{"formula": "InGaZnO4 with an amorphous structure", "case": "In atom (with a share of the trapped electrons; neighbours O at 2.08, 2.10 and 2.11 Å; nearest metal In at 2.95 Å; 6.15 Å from the defect) at an O vacancy holding one H (charge -1; as H on metal; the missing O was bonded to 3 In; nearest metals In at 1.9 Å, In at 2.0 Å, In at 2.2 Å, Zn at 3.0 Å and In at 3.1 Å)", "xc": "r2SCAN meta-GGA", "remark": "such values missed their lab check, which had only other elements; a learned potential made the glass; it may ionize in a larger cell; metals trap two of the electrons, and in HSE06 such forms are almost never as stable as charge +1", "C_Q(¹¹⁵In) [MHz]": 124, "quadrupolar asymmetry parameter ηQ": 0.25}